First-principles data

| Compound | Space group | Method | Result |
|---|---|---|---|
| V2Pd6Au | Fmmm | r2SCAN | electronic density of states N(E_F) with SO coupling 0.43 per eV per atom |
| Y6Rh5Pt | Cmmm | r2SCAN | electronic density of states N(E_F) with SO coupling 0.47 per eV per atom; cohesive energy including spin-orbit coupling 5.59 eV per atom |
| AgInCr4Te8 | F-43m | r²SCAN+rVV10 | electronic density of states N(E_F) with SO coupling 0.04 per eV per atom |
| MgNi2IrB | P4/mmm | r2SCAN | electronic density of states N(E_F) with SO coupling 0.11 per eV per atom; cohesive energy including spin-orbit coupling 5.01 eV per atom |
| Ti2AgSn | P4/mmm | r2SCAN | electronic density of states N(E_F) with SO coupling 0.29 per eV per atom |
| Ca2Rh4Sn3Ge | P-4m2 | r2SCAN | electronic density of states N(E_F) with SO coupling 0.48 per eV per atom |
| HfCu4Al | F-43m | r2SCAN | electronic density of states N(E_F) with SO coupling 0.43 per eV per atom; cohesive energy including spin-orbit coupling 4.40 eV per atom |
| Ir2NbAl | P4/mmm | r2SCAN | electronic density of states N(E_F) with SO coupling 0.43 per eV per atom; cohesive energy including spin-orbit coupling 6.54 eV per atom |